Computed values

compound; symmetry; functional; remark; result
LaYS2; P4/mmm; PBE; -; "near-Fermi-level density of states (DOS, window half-width ≈ 0.4 eV) 0.514 states/eV per atom; energy of mixing ΔE_mix (reference states: LaS and YS, both in space group Fm-3m) 46.88 meV atom⁻¹"
rock-salt HfN; Fm-3m; LDA; -; near-Fermi-level density of states (DOS, window half-width ≈ 0.4 eV) 0.290 states/eV per atom
Mg5Al3; Amm2; r2SCAN; -; near-Fermi-level density of states (DOS, window half-width ≈ 0.4 eV) 0.391 states/eV per atom
ordered Mg0.5Zn0.5; Pmma; PBE; -; near-Fermi-level density of states (DOS, window half-width ≈ 0.4 eV) 0.279 states/eV per atom
theta-Al2Cu; -; PW91; -; near-Fermi-level density of states (DOS, window half-width ≈ 0.4 eV) 0.335 states/eV per atom
rock-salt YAs; Fm-3m; LDA; doubtful; near-Fermi-level density of states (DOS, window half-width ≈ 0.4 eV) 0.105 states/eV per atom
ordered Hf0.5Ti0.5C; P4/mmm; PBE; -; "near-Fermi-level density of states (DOS, window half-width ≈ 0.4 eV) 0.163 states/eV per atom; energy of mixing ΔE_mix (reference states: TiC and HfC, both in space group Fm-3m) 65.14 meV atom⁻¹"
BaLi; Pm-3m; r2SCAN; -; near-Fermi-level density of states (DOS, window half-width ≈ 0.4 eV) 1.049 states/eV per atom